Simulation summary

Q: What does DFT (PBE) give for MoNbS4 [P-6m2] (on the lattice of MoReS4)?
A: The electronic DOS in a window of about ±0.2 eV centered on the Fermi energy is 0.409 states/eV per atom.